Relaxed structures from a DFT study of CoCp2 adsorbed on bare Mo(110)

They can include metastable forms and reference structures, such as a clean host or a free molecule. Learned potentials proposed many of the starting structures, and made any amorphous part.

A slab (C10CoH10Mo64), relaxed in r2SCAN+rVV10 with the first 32 atoms held:
85
Lattice="10.8912 0 0 -3.6304 10.2683 0 0 0 28" pbc="T T F"
Mo 0.908 1.284 5
Mo 3.63 1.284 5
Mo 6.353 1.284 5
Mo 9.076 1.284 5
Mo 0 3.851 5
Mo 2.723 3.851 5
Mo 5.446 3.851 5
Mo 8.168 3.851 5
Mo -0.908 6.418 5
Mo 1.815 6.418 5
Mo 4.538 6.418 5
Mo 7.261 6.418 5
Mo -1.815 8.985 5
Mo 0.908 8.985 5
Mo 3.63 8.985 5
Mo 6.353 8.985 5
Mo 0 0 7.223
Mo 2.723 0 7.223
Mo 5.446 0 7.223
Mo 8.168 0 7.223
Mo -0.908 2.567 7.223
Mo 1.815 2.567 7.223
Mo 4.538 2.567 7.223
Mo 7.261 2.567 7.223
Mo -1.815 5.134 7.223
Mo 0.908 5.134 7.223
Mo 3.63 5.134 7.223
Mo 6.353 5.134 7.223
Mo -2.723 7.701 7.223
Mo 0 7.701 7.223
Mo 2.723 7.701 7.223
Mo 5.446 7.701 7.223
Mo 6.355 1.309 9.441
Mo -0.01 3.82 9.404
Mo 5.45 3.877 9.416
Mo -0.909 6.387 9.437
Mo 7.255 6.419 9.449
Mo -1.799 8.956 9.448
Mo 0.936 1.262 9.459
Mo 3.661 1.274 9.467
Mo 9.08 1.277 9.455
Mo 2.721 3.861 9.45
Mo 8.167 3.851 9.457
Mo 1.808 6.418 9.451
Mo 4.519 6.432 9.453
Mo 0.913 8.984 9.521
Mo 3.612 9.024 9.462
Mo 6.352 8.988 9.46
Mo 0.022 -0.001 11.599
Mo 8.172 0.034 11.58
Mo -0.883 2.553 11.564
Mo 1.792 2.597 11.562
Mo 4.559 2.565 11.601
Mo 7.299 2.582 11.571
Mo 0.879 5.128 11.637
Mo 3.673 5.148 11.586
Mo 6.318 5.141 11.576
Mo 9.045 5.114 11.568
Mo 5.453 7.716 11.574
Mo 8.141 7.664 11.573
Mo -0.105 7.621 11.663
Mo 2.732 7.714 11.697
Mo 5.51 0.103 11.779
Mo -0.931 10.202 11.757
C 2.992 1.681 13.378
C 2.427 6.115 13.407
Co 0.988 8.786 13.37
C 4.485 1.634 13.632
H 2.434 2.621 13.624
H 3.19 5.367 13.739
C 0.981 5.762 13.695
C 2.403 0.456 13.934
H 4.978 2.498 14.088
C 2.623 7.469 14.067
H 0.792 4.808 14.202
C 4.737 0.347 14.322
H 1.4 0.474 14.344
H 3.617 7.816 14.332
C 0.418 6.94 14.396
C -0.164 9.96 14.56
H -0.559 6.885 14.86
C 1.486 7.733 14.911
H 5.571 0.285 15.013
H -0.384 9.347 15.427
H 1.506 8.295 15.837

A slab (C10CoH10Mo64), relaxed in rev-vdW-DF2 with the first 32 atoms held:
85
Lattice="10.9054 0 0 -3.6351 10.2817 0 0 0 28.0364" pbc="T T F"
Mo 0.909 1.286 5.007
Mo 3.635 1.286 5.007
Mo 6.361 1.286 5.007
Mo 9.088 1.286 5.007
Mo 0 3.856 5.007
Mo 2.727 3.856 5.007
Mo 5.453 3.856 5.007
Mo 8.179 3.856 5.007
Mo -0.909 6.426 5.007
Mo 1.817 6.426 5.007
Mo 4.544 6.426 5.007
Mo 7.27 6.426 5.007
Mo -1.817 8.997 5.007
Mo 0.909 8.997 5.007
Mo 3.635 8.997 5.007
Mo 6.361 8.997 5.007
Mo 0 0 7.232
Mo 2.727 0 7.232
Mo 5.453 0 7.232
Mo 8.179 0 7.232
Mo -0.909 2.57 7.232
Mo 1.817 2.57 7.232
Mo 4.544 2.57 7.232
Mo 7.27 2.57 7.232
Mo -1.817 5.141 7.232
Mo 0.909 5.141 7.232
Mo 3.635 5.141 7.232
Mo 6.361 5.141 7.232
Mo -2.727 7.711 7.232
Mo 0 7.711 7.232
Mo 2.727 7.711 7.232
Mo 5.453 7.711 7.232
Mo -0.01 3.827 9.417
Mo 5.456 3.883 9.427
Mo -0.911 6.395 9.446
Mo 0.938 1.264 9.47
Mo 3.663 1.273 9.477
Mo 6.362 1.308 9.452
Mo 9.091 1.28 9.466
Mo 2.724 3.867 9.461
Mo 8.178 3.856 9.466
Mo 1.812 6.428 9.458
Mo 4.523 6.441 9.464
Mo 7.265 6.428 9.461
Mo -1.802 8.967 9.46
Mo 0.914 8.995 9.534
Mo 3.615 9.036 9.477
Mo 6.359 9 9.471
Mo 8.182 0.034 11.6
Mo -0.886 2.555 11.582
Mo 1.794 2.6 11.577
Mo 4.565 2.565 11.608
Mo 7.308 2.586 11.585
Mo 0.881 5.144 11.647
Mo 3.678 5.148 11.602
Mo 6.328 5.147 11.592
Mo 9.056 5.12 11.584
Mo 5.456 7.728 11.587
Mo 8.15 7.676 11.591
Mo -3.616 10.277 11.608
Mo -0.108 7.63 11.669
Mo 2.726 7.715 11.713
Mo 5.519 0.106 11.79
Mo -0.926 10.22 11.767
C 2.987 1.682 13.4
C 2.44 6.104 13.436
Co 0.978 8.804 13.384
H 2.418 2.629 13.64
C 4.482 1.648 13.657
H 3.22 5.352 13.749
C 1 5.737 13.732
C 2.405 0.455 13.966
H 4.974 2.522 14.116
C 2.639 7.456 14.091
H 0.812 4.774 14.238
C 4.741 0.362 14.354
H 1.388 0.455 14.361
C 0.427 6.913 14.431
H 3.637 7.81 14.36
C -0.162 9.983 14.604
H -0.558 6.859 14.898
C 1.491 7.731 14.926
H 5.592 0.297 15.036
H -0.378 9.366 15.479
H 1.509 8.301 15.858

A slab (C10CoH10Mo64), relaxed in vdW-DF2 with the first 32 atoms held:
85
Lattice="11.1831 0 0 -3.7277 10.5435 0 0 0 28.7504" pbc="T T F"
Mo 0.932 1.318 5.134
Mo 3.727 1.318 5.134
Mo 6.523 1.318 5.134
Mo 9.319 1.318 5.134
Mo 0 3.954 5.134
Mo 2.796 3.954 5.134
Mo 5.592 3.954 5.134
Mo 8.387 3.954 5.134
Mo -0.932 6.59 5.134
Mo 1.864 6.59 5.134
Mo 4.66 6.59 5.134
Mo 7.456 6.59 5.134
Mo -1.864 9.226 5.134
Mo 0.932 9.226 5.134
Mo 3.727 9.226 5.134
Mo 6.523 9.226 5.134
Mo 0 0 7.417
Mo 2.796 0 7.417
Mo 5.592 0 7.417
Mo 8.387 0 7.417
Mo -0.932 2.636 7.417
Mo 1.864 2.636 7.417
Mo 4.66 2.636 7.417
Mo 7.456 2.636 7.417
Mo -1.864 5.272 7.417
Mo 0.932 5.272 7.417
Mo 3.727 5.272 7.417
Mo 6.523 5.272 7.417
Mo -2.796 7.907 7.417
Mo 0 7.907 7.417
Mo 2.796 7.907 7.417
Mo 5.592 7.907 7.417
Mo 0.944 1.308 9.707
Mo 3.737 1.314 9.718
Mo 6.527 1.34 9.683
Mo 9.322 1.321 9.707
Mo -0.001 3.952 9.701
Mo 2.796 3.954 9.725
Mo 5.592 3.955 9.701
Mo 8.387 3.954 9.711
Mo -0.935 6.568 9.683
Mo 1.855 6.593 9.718
Mo 4.648 6.599 9.707
Mo 7.453 6.586 9.707
Mo -1.856 9.21 9.708
Mo 0.932 9.226 9.737
Mo 3.72 9.241 9.708
Mo 6.524 9.226 9.711
Mo 5.651 0.023 11.935
Mo 8.402 0.03 11.891
Mo 1.825 2.632 11.867
Mo 7.464 2.642 11.89
Mo 10.246 2.627 11.895
Mo 3.767 5.276 11.867
Mo 6.529 5.28 11.895
Mo 9.311 5.266 11.891
Mo -0.059 7.885 11.935
Mo 5.6 7.926 11.87
Mo 8.372 7.877 11.891
Mo 7.447 10.526 11.87
Mo 4.699 2.6 11.961
Mo 0.892 5.307 11.961
Mo 2.798 7.925 12.016
Mo -0.935 10.525 12.016
Co 0.932 9.226 13.654
H 1.979 2.64 14.104
H 3.615 5.274 14.104
C 2.785 1.896 14.183
C 2.807 6.016 14.183
C 2.523 0.546 14.585
C 4.142 2.221 14.576
H 4.577 3.21 14.607
H 1.018 4.699 14.607
C 1.452 5.689 14.577
C 3.067 7.366 14.587
H 1.54 0.114 14.692
H 4.049 7.801 14.694
C 3.717 0.03 15.202
C 4.696 1.077 15.193
C 0.895 6.831 15.194
C 1.872 7.88 15.204
H 5.685 1.021 15.623
H -0.094 6.884 15.625
H 1.884 8.709 15.899
H -0.025 9.743 15.895
